First-principles data

crystal  space group  functional  shear modulus [GPa]  Young's modulus [GPa]
scandium nickel arsenide ScNiAs  P-62m  DFT-r2SCAN  70  179
NaTlF4  P3  r2SCAN+rVV10  37  99
barium nickel niobium oxide Ba3NiNb2O9  P6_3/mmc  DFT-PBEsol  57  148
indium aluminum arsenide In7AlAs8  C2  r2SCAN+rVV10  30  78
TiRuTe  F-43m  DFT-PBEsol  58  156
W8CoAl  Cmmm  DFT-r2SCAN  142  363
intermetallic Nd2Ni2Sn  Immm  DFT-r2SCAN  26  72
In8SeS5Cl6  P31m  r2SCAN+rVV10  14  35
Ba9V4Sb2O24  P-3m1  DFT-r2SCAN  33  87
yttrium nickel fluoride YNiF5  C2/c  DFT-r2SCAN  39  103
RbAgZrSeS2  Cmcm  r2SCAN+rVV10  22  56
barium copper tungsten oxide Ba2CuWO6  I4/mmm  DFT-r2SCAN  64  165
manganese copper antimonide MnCu3Sb2  P4mm  DFT-r2SCAN  29  79
TiAlB4  P6/mmm  DFT-r2SCAN  168  402
Ag2BeSiSe2S2  Pc  r2SCAN+rVV10  22  59
NaAg3Ge2O6  C2/m  DFT-r2SCAN  48  130
K3SbO  P3m1  r2SCAN+rVV10  7  17
AsO2  P21  r2SCAN+rVV10  19  47
cesium iron cobalt arsenide CsFe6Co14As6  P-3m1  DFT-r2SCAN  49  130
scandium iridium oxide Sc6IrO12  R-3  DFT-r2SCAN  77  201
silver aluminum telluride AgAlTe2  I-42d  r2SCAN+rVV10  17  46
vanadium oxide V2O5  C2/m  r2SCAN+U+rVV10  59  148
tin silicide SnSi9  P2/c  DFT-r2SCAN  62  150
intermetallic YScPd2  Fm-3m  DFT (LDA)  28  78